DFT-HSE06 predicts that Zn2GeSiAs4 in I-42m has a calculated smallest direct gap of 0.514 eV and a hole mass (harmonic mean over directions) of 0.127 m_e.

PET-MAD-S 1.6 (machine-learned potential) predicts that Ti3V3Al2C4 in P-3m1 has a formation energy of -0.8 eV per atom.

PET-OMAD-S+D3(BJ) (machine-learned potential) gives InBiS<sub>3</sub> in C2/m (remark: without LO-TO splitting) a highest zone-center phonon frequency of 309 cm⁻¹.

DFT-r2SCAN predicts that CaMg<sub>3</sub>Ge<sub>8</sub> in R-3m has a density of 4.452 g/cm³, a mean distance to the nearest neighbour of 2.648 Å, a lattice constant a of 7.836 Å, a lattice constant c of 14.60 Å and a mean distance from the Ca site to its 8 nearest neighbours of 2.982 Å.

DFT-PBEsol gives Mg<sub>2</sub>KGaS<sub>4</sub> in I-42m (remark: without LO-TO splitting) a highest zone-center phonon frequency of 358 cm⁻¹.

optPBE-vdW gives Ti<sub>3</sub>Au<sub>2</sub>NiInAl<sub>2</sub> in Amm2 (with the lattice vectors of Ti<sub>3</sub>Ir<sub>2</sub>NiInAl<sub>2</sub>) a density of states within about 0.2 eV of the Fermi level of 0.797 states/eV per atom.

PET-OMAD-S+D3(BJ) (machine-learned potential) gives NS<sub>2</sub>O in P-1 (at 2 GPa) a volume of 15 Å³ per atom.

rSCAN gives TiNiP in P-6m2 a formation energy of -1.0 eV per atom.

PET-OMAD-S (machine-learned potential) predicts that LaPt<sub>2</sub>As<sub>2</sub> in I4/mmm has a volume of 20 Å³ per atom.

DFT-r2SCAN gives In2AlGaP2Sb2 in Pm a lattice constant a of 6.031 Å, a lattice constant b of 4.238 Å, a lattice constant c of 8.506 Å, a density of 4.825 g/cm³, a mean distance to the nearest neighbour of 2.517 Å and a β of the conventional cell of 90.01 °.

DD-RSH-CAM gives C<sub>2</sub>F<sub>6</sub>O<sub>3</sub> in P-1 (at 6 GPa) a calculated band gap of 12.5 eV.

WC predicts that BaSi<sub>2</sub> (barium silicide) in P6/mmm (remark: doubtful: it includes the strain energy of another functional's geometry) has an energy relative to the P-3m1 structure of 23.07 meV/atom.

DFT-PBEsol predicts that Na<sub>3</sub>O<sub>4</sub>F in I4/mmm (remark: without LO-TO splitting) has a highest zone-center phonon frequency of 1189 cm⁻¹.

MACE-MPA-0 (machine-learned potential) predicts that In<sub>2</sub>GaAlP<sub>3</sub>Bi in Cm (remark: without LO-TO splitting) has a highest zone-center phonon frequency of 366 cm⁻¹.

DFT-HSE06 predicts that BaGeAs<sub>2</sub>O<sub>8</sub> in C2/m has a calculated smallest direct gap of 5.168 eV.

DFT-PBEsol gives Hf<sub>2</sub>VW in Fm-3m a density of states within about 0.2 eV of the Fermi level of 1.336 states/eV per atom, a mean Fermi velocity of 3.681 10⁵ m/s, a spin polarisation near the Fermi level of -6.10 %, a shear modulus (Hill average) of 46.35 GPa, a Young's modulus (Hill average) of 126.1 GPa and an elastic constant C11 of 202.8 GPa.